Calculated properties

Compound; Symmetry; Method; Total energy with respect to the P-42m structure [meV atom⁻¹]
zinc aluminum selenide; I-42m, no. 121; LDA; -0.37